tetragonal In (space group I4/mmm), body-centred tetragonal structure by DFT-PBEsol (remark: in r2SCAN the structure is unstable, or nearly so, even before it's strained) → lattice constant a 3.222 Å, lattice constant c 4.916 Å; vs experiment: a = 3.25, c = 4.95 Å (tetragonal, 298 K)
interstitial O in amorphous In-Ga-Zn oxide (In:Ga:Zn = 10:1:1), at a site where it rests at charge 0 as a peroxide ion, with O bonded to Zn at 2.10 Å, In at 2.28 Å, and O bonded to In at 2.18 Å, In at 2.19 Å, In at 2.37 Å, Fermi level at the conduction band minimum, against ½O2 by HISS (remark: a learned potential made the glass; not checked against measurements, and a related check on crystals missed; one site in one model) → formation energy (charge 0) 0.99 eV
Al2O3(0001) (α phase, clean surface), surface O atom (bonded to H and 3 Al; 0.1 Å below the adsorbate-free surface's top heavy atom) beside reacted H2Se (split into HSe (on Al) and H (on O)), coverage 0.73 × 10¹⁴ cm⁻² by HSE06 ΔSCF on r²SCAN+rVV10 geometries (remark: its lab check passed, but had no case like this; other products may be lower) → core-level O 1s binding energy (from the vacuum level of the adsorbate-free surface, calibrated to one measured line) 537.72 eV, core-level O 1s binding-energy shift (relative to the substrate's own line) 2.48 eV
B + Ca system (two neutral atoms in free space), lowest electronic state located, positive if the negative end points away from Ca by scalar-relativistic r²SCAN → dipole moment (0.8 Å apart) 3.33 D, dipole moment (0.9 Å apart) 4.30 D, dipole moment (1 Å apart) 5.20 D, dipole moment (1.1 Å apart) 5.95 D, dipole moment (1.2 Å apart) 6.49 D, dipole moment (1.3 Å apart) 6.81 D
aqueous protolytic equilibrium [Ga(C2H3O2)(H2O)5]²⁺ ⇄ [Ga(C2H3O2)(OH)(H2O)4]⁺ + H⁺, ligand, in any protonation state: acetate by DLPNO-CCSD(T)/CBS//B3LYP-D4 plus ωB97M-V/SMD solvation with no outer waters and a literature proton hydration energy (remark: the same calculation in ωB97M-V/SMD missed its lab check; the method's mean absolute error on like measurements is 4.4 log units) → pKa at 25 °C -0.8
N + Os system (two neutral atoms in free space), lowest electronic state found, head-on collision, vs. center-of-mass energy by scalar-relativistic LDA (remark: not checked against measurements; lacks spin-orbit coupling, which matters here) → distance of closest approach (at 1 eV) 1.244 Å, distance of closest approach (at 3 eV) 1.217 Å, distance of closest approach (at 10 eV) 1.145 Å, distance of closest approach (at 30 eV) 1.024 Å, distance of closest approach (at 100 eV) 0.843 Å
cyclo[CCCHCHCH] on the Al termination of θ-CuAl2(001) by RPBE//rev-vdW-DF2 (remark: the same calculation in rev-vdW-DF2 missed its lab check; the surface itself rearranges) → formation energy (against CH4(g) and H2(g)) 6.76 eV
hydroxylated monoclinic HfO2(-111), with 2.3 terminal OH and 2.3 bridging OH per nm², surface Hf atom (bonded to 6 O, and to C of the adsorbate; 1.6 Å below the adsorbate-free surface's top heavy atom) beside intact adsorbed (2,4-dimethylpentadienyl)(ethylcyclopentadienyl)ruthenium, coverage 0.76 per nm² by r²SCAN on r²SCAN+rVV10 geometries → Bader charge of Hf (ground state) 2.64 e, Bader charge of Hf (with the core hole, counting its charge) 2.73 e
rhombohedral YOF (space group R-3m), P(O) by G0W0 from r²SCAN + r²SCAN relaxation energies (remark: an unsure finite-size correction; the host's gap may be too narrow; not converged with the cell's size; not checked against measurements) → transition level above valence band (+5/+3) 3.18 eV, transition level above valence band (+3/+1) 3.45 eV
gaseous ScI2 by ωB97M-V//PBE0-D3(BJ) → ground-state spin multiplicity 2
O-precovered Ru(0001) (0.25 ML, hcp sites, 2×2), surface Ru atom (bonded to 9 Ru, and to P of the adsorbate; 1.2 Å below the adsorbate-free surface's top heavy atom; one of 2 alike) beside reacted PCl3 (split into ClP (on O and Ru) and 2 × Cl (on Ru)), coverage 0.99 × 10¹⁴ cm⁻² by r²SCAN ΔSCF on r²SCAN+rVV10 geometries (remark: its lab check passed, but had no case like this; other products may be lower) → core-level Ru 3d5/2 binding energy (from the Fermi level, calibrated to one measured line) 279.76 eV, core-level Ru 3d5/2 binding-energy shift (relative to the substrate's own line) -0.23 eV, initial-state part of the Ru 3d5/2 shift (relative to the substrate's own line) -0.28 eV, final-state (screening) part of the Ru 3d5/2 shift (relative to the substrate's own line) 0.05 eV
TiN(111), with a full layer of O in the places of the next N, and H on one O in three, Hf atom (bonded to 4 Cl, and to O of the surface) of intact adsorbed HfCl4, coverage 1.08 per nm² by PBEsol ΔSCF on r²SCAN+rVV10 geometries (remark: not checked against measurements; an idealized termination; less sure for a transition metal in a compound) → core-level Hf 4f7/2 binding-energy shift (relative to Hf bonded to 4 Cl in gaseous HfCl4, after adding the adsorbate-free surface's work function) -3.81 eV